Calculated properties

Calculations on AgCu3As4S4 (Pm) (-3% biaxial strain in the (001) plane) with revPBE+D3(BJ) yield a density of states within about 0.4 eV of the Fermi level of 0.095 states/eV per atom.

Calculations on Co3TaTi2 (Cm, No. 8) (uniaxial strain ε = -2.4% along [001]) with rev-vdW-DF2 yield a density of states within about 0.4 eV of the Fermi level of 1.004 states/eV per atom.